Compound	Symmetry	System	Method	Result
InAl₅P₆	P31m	-	DFT (PBE)	static dielectric constant 11.0
GeSi5N8	I-4	+0.75% biaxial strain in the (100) plane	GFN1-xTB (tight binding)	volume 10.7 Å³/atom
SnGe₃Se₃Te	Pm	+3.6% shear strain between [100] and [010]	rev-vdW-DF2	energy relative to the unstrained cell 4.268 meV/atom; shear stress 1.472 GPa
YSc₄N₅	Immm	-3% biaxial strain in the (001) plane	DFT (PBE)	longest distance from N to its first shell of neighbours 2.366 Å; strain normal to the (001) plane 1.537 %